Simulation summary

crystal & space group & case & theory & remark & volume [Å3/atom] \\
\hline
ordered Si$_{0.75}$Ge$_{0.25}$O$_2$ & P1, #1 & - & DFT (PBEsol) & - & 15.4 \\
Zn$_2$Be$_2$Te$_3$Se & C2, #5 & - & DFT (r2SCAN) & - & 23.9 \\
MoZrHf$_2$Si$_2$ & Fmm2, #42 & - & optB86b-vdW & - & 17.4 \\
Pt3Ag2 & C2/m & - & hybrid DFT (HSE06) & - & 15.9 \\
InB3As4 & R3m & at 10 GPa & hybrid DFT (HSE06) & - & 15.2 \\
Pt$_2$AlSi$_2$ & C2/m, #12 & - & SOGGA11 & - & 16.3 \\
Z-phase CrTaN & P4/nmm, #129 & - & DFT (PBEsol) & - & 10.9 \\
AlBPSb & P3m1, #156 & ε$_{biax}$ = +2% in the (0001) plane & r2SCAN+D3(BJ) & - & 19.9 \\
Ga$_4$Ti$_3$HfSb$_4$ & I4mm, #107 & - & DFT (r2SCAN) & - & 19.8 \\
Sn$_3$Mo$_2$Sb & Fmm2, #42 & - & HISS & - & 20.1 \\
Ga$_2$CuTi$_2$Zr & I4/mmm, #139 & - & DFT (PBEsol) & - & 15.6 \\
NiSc$_2$InMg & Cmcm, #63 & - & HSE12s & - & 19.9 \\
Sn$_2$HfO$_6$ & P-31m, #162 & under uniaxial strain of +1.2% in the [0001] direction & DFT (r2SCAN) & - & 12.2 \\
TlLiNaSb & R3m, #160 & - & DFT (r2SCAN) & - & 29.2 \\
Co$_4$La$_2$Sb$_3$As & Amm2, #38 & - & DFT (r2SCAN) & - & 19.7 \\
ordered ZnS$_{0.5}$Se$_{0.5}$ & P-4m2, #115 & - & DFT (PBEsol) & - & 20.7 \\
Sn$_2$GeSi$_6$C & Cm, #8 & - & hybrid DFT (HSE06) & - & 20.7 \\
Al$_6$P$_5$As & P-4m2, #115 & under uniaxial strain of +1.6% in the [001] direction & GFN1-xTB (tight binding) & - & 21.6 \\
ThLaN$_2$I & P2$_1$/m, #11 & under an applied pressure of 1 GPa & DFT (r2SCAN) & - & 25.6 \\
V4W & R-3m & at 12 GPa & rev-vdW-DF2 & - & 13.1 \\
HfNbGe2 & Imm2 & - & DFT-LDA & - & 18.4 \\
SnHfS$_4$ & I-4, #82 & - & DFT-LDA & doubtful: it relaxed to a cell whose proportions differ from the given one's by over 8% & 25.3 \\
SrSiAs$_2$ & I-42d, #122 & - & HISS & - & 25.3 \\
Mg2Cd2S3Te & Cmmm & - & MS-PBEl & - & 21.5 \\